Computed values

| Crystal | Case | Theory | Remark | Work function after adsorption [eV] |
|---|---|---|---|---|
| bare RuAl(110) | reacted SiBr4 (split into BrSi (on Ru), 2 × Br (on Al and Ru) and Br (on Ru)), coverage 1.00 per nm² | r2SCAN on r2SCAN+rVV10 geometries | other products may be lower | 4.87 |
| Mo(110), with half a layer of O in threefold hollows (2×1) | reacted HCl (split into Cl (on Mo) and H (on Mo)), coverage 0.89 per nm² | r2SCAN on r2SCAN+rVV10 geometries | other products may be lower | 5.20 |
| O(2×2)/Ru(0001) surface with hcp-site O at 1/4 ML coverage | reacted RuCpEt(CO)2 (split into C7H5O2Ru (on Ru) and C2H5 (on Ru)), 0.99 nm⁻² coverage | r2SCAN on r2SCAN+rVV10 geometries | other products may be lower | 4.07 |
| clean (100)-oriented TiN surface | intact adsorbed AlMe2Cl, 0.86 nm⁻² coverage | r2SCAN on r2SCAN+rVV10 geometries | - | 3.24 |
| Ir(111)-(2×2)-O (θ = 1/4, fcc sites) | intact adsorbed HI, 0.98 nm⁻² coverage | r2SCAN on r2SCAN+rVV10 geometries | at best metastable, as a reacted form is lower | 4.98 |
| Cu(111) (clean surface) | intact adsorbed TaF5, 1.14 nm⁻² coverage | r2SCAN on r2SCAN+rVV10 geometries | - | 5.33 |
| Rh(111) (clean surface) | reacted GaMe3 (split into CH3Ga (on Rh) and 2 × CH3 (on Rh)), 1.01 nm⁻² coverage | r2SCAN on r2SCAN+rVV10 geometries | other products may be lower | 4.26 |